Zn substituting for Ag in Ag3AsO4 in P-43n (1 in 12) was studied in PBEsol, where its substitution energy equals -2.06 eV.
Within LDA, Al substituting for Sn (next to 3 Ge and 1 Sn) in Sn3Ge3Si2 in Pm (1 in 12) (remark: doubtful: it includes the strain energy of another functional's geometry) is found to have a substitution energy of 0.10 eV.
The point defect P<sub>S</sub> in CsLiFeS<sub>2</sub> in Cmme, No. 67 (1 in 12) was studied in LDA (remark: doubtful: it includes the strain energy of another functional's geometry), where its substitution energy equals 2.08 eV.
Within SevenNet-l3i5 (machine-learned potential), the point defect Ca<sub>Sn</sub> in Sn<sub>2</sub>TiO<sub>4</sub> in P4<sub>2</sub>/mbc, No. 135 (1 in 8) is found to have a substitution energy of -3.04 eV.
The point defect Cu<sub>Ni</sub> (site 2 of 2) in TiWNi<sub>2</sub>Si<sub>2</sub> in P2<sub>1</sub>/m, No. 11 (1 in 8) was studied in r2SCAN, where its substitution energy equals 0.94 eV.
Within r2SCAN, the point defect Cd<sub>Ag</sub> (13-fold site) in Ag<sub>2</sub>Sn in P-62m, No. 189 (1 in 18) is found to have a substitution energy of 0.13 eV.
Within PET-MAD-S 1.6 (machine-learned potential), the point defect Ge<sub>In</sub> in D022 Pd<sub>3</sub>In (1 in 8) is found to have a substitution energy of 0.58 eV.
The point defect Pb<sub>Bi</sub> in Pd<sub>2</sub>AuBi in Fm-3m, No. 225 (1 in 8) was studied in PET-MAD-S 1.6 (machine-learned potential), where its substitution energy equals -0.06 eV.
Within BEEF-vdW, the point defect Bi<sub>Cd</sub> (site 5 of 7) in Cd<sub>7</sub>Se<sub>6</sub>Te in R3m, No. 160 (1 in 21) (remark: doubtful: it includes the strain energy of another functional's geometry) is found to have a substitution energy of 1.71 eV.
Within r2SCAN+SOC, the point defect In<sub>Sn</sub> in La<sub>3</sub>Ir<sub>2</sub>PtSn<sub>3</sub> in P31m, No. 157 (1 in 9) (remark: doubtful: it includes the strain energy of another functional's geometry) is found to have a substitution energy of 0.23 eV.
The point defect Ag<sub>Au</sub> in Fr<sub>4</sub>AuBr<sub>3</sub> in Cmmm, No. 65 (1 in 4) was studied in PET-MAD-S 1.6 (machine-learned potential) (remark: doubtful: it relaxed to a cell whose proportions differ from the given one's by over 8%), where its substitution energy equals 0.93 eV.
The point defect Mn<sub>W</sub> in hexagonal WC (1 in 18) was studied in AM05 (remark: doubtful: it includes the strain energy of another functional's geometry), where its substitution energy equals 1.06 eV.
Within HSE06, the point defect Bi<sub>Ge</sub> (site 1 of 4) in Ge<sub>4</sub>Si<sub>5</sub>C<sub>3</sub> in P3m1, No. 156 (1 in 12) is found to have a substitution energy of 0.99 eV.
Within vdW-DF, the point defect H<sub>O</sub> in akimotoite (MgSiO<sub>3</sub>) (1 in 42) (remark: doubtful: it includes the strain energy of another functional's geometry) is found to have a substitution energy of 7.09 eV.
Within r2SCAN, Al substituting for Ga in PdGa in P213 (1 in 16) is found to have a substitution energy of -0.53 eV.
The point defect Pb<sub>Ge</sub> in Sc<sub>2</sub>GeTe<sub>4</sub> in C2/m, No. 12 (1 in 5) was studied in AM05 (remark: doubtful: it includes the strain energy of another functional's geometry), where its substitution energy equals -0.41 eV.
Within r2SCAN, the point defect P<sub>Se</sub> in Fr<sub>2</sub>PdSe<sub>2</sub> in Immm, No. 71 (1 in 14) is found to have a substitution energy of 1.62 eV.
Within r2SCAN, the point defect Hf<sub>Ti</sub> in Ti<sub>3</sub>Ni in Pm-3n, No. 223 (1 in 24) is found to have a substitution energy of 0.32 eV.
Within AM05, the point defect Bi<sub>W</sub> (5-fold site) in La<sub>2</sub>W<sub>2</sub>O<sub>9</sub> in P-1, No. 2 (1 in 4) (remark: doubtful: it includes the strain energy of another functional's geometry) is found to have a substitution energy of 7.45 eV.
Within LDA, Ca substituting for K (14-fold site) in K5PdO2I in P4/mmm (1 in 20) (remark: doubtful: it includes the strain energy of another functional's geometry) is found to have a substitution energy of -0.65 eV.
Within rMS-RPBEl, the point defect P<sub>Bi</sub> in LaNiBi in P6<sub>3</sub>/mmc, No. 194 (1 in 12) (remark: doubtful: it includes the strain energy of another functional's geometry) is found to have a substitution energy of -1.29 eV.
Within r2SCAN, the point defect Ti<sub>Ca</sub> in CaYAu<sub>2</sub>Ga<sub>4</sub> in Amm2, No. 38 (1 in 4) is found to have a substitution energy of 1.67 eV.
Bi substituting for Te (site 1 of 2) in Pt5S2Se6Te2 in P1 (1 in 4) was studied in MACE-MPA-0 (machine-learned potential) (remark: doubtful: it includes the strain energy of another functional's geometry), where its substitution energy equals 0.42 eV.
Within HSE06, the point defect Zr<sub>Sc</sub> (site 2 of 5) in Sc<sub>2</sub>Te<sub>3</sub> in P-1, No. 2 (1 in 16) (remark: doubtful: it includes the strain energy of another functional's geometry) is found to have a substitution energy of 1.34 eV.
Within r2SCAN, the point defect Ag<sub>Pd</sub> (4-fold site) in Ba<sub>2</sub>YPd<sub>3</sub>Sb<sub>4</sub> in C222, No. 21 (1 in 9) is found to have a substitution energy of 0.27 eV.
The point defect Sb<sub>Mo</sub> in MoAl<sub>5</sub> in P6<sub>3</sub>22, No. 182 (1 in 8) was studied in r2SCAN, where its substitution energy equals 4.57 eV.
The point defect Ni<sub>Pt</sub> in PtAg<sub>3</sub> in P-6m2, No. 187 (1 in 9) was studied in r2SCAN, where its substitution energy equals 0.82 eV.
The point defect Re<sub>Ge</sub> (6-fold site) in gamma-Ge<sub>3</sub>N<sub>4</sub> (1 in 12) was studied in r2SCAN+rVV10 (remark: doubtful: it includes the strain energy of another functional's geometry), where its substitution energy equals 1.61 eV.
The point defect Mn<sub>Mo</sub> in ScMoNi<sub>6</sub> in Pmm2, No. 25 (1 in 4) was studied in PET-OMat-S (machine-learned potential), where its substitution energy equals 0.25 eV.
Within HSE06, the point defect S<sub>O</sub> (2-fold site) in IrCu<sub>2</sub>O<sub>5</sub> in C2/c, No. 15 (1 in 30) (remark: doubtful: it includes the strain energy of another functional's geometry) is found to have a substitution energy of 1.75 eV.
Within WC, As substituting for P (next to 2 Pd and 2 Si) in PdSi2P3 in Imm2 (1 in 15) (remark: doubtful: it includes the strain energy of another functional's geometry) is found to have a substitution energy of 0.42 eV.
Within SevenNet-0 (machine-learned potential), Cd substituting for Mg in Ba2MgAu3Zn4 in P-4m2 (1 in 4) is found to have a substitution energy of -0.09 eV.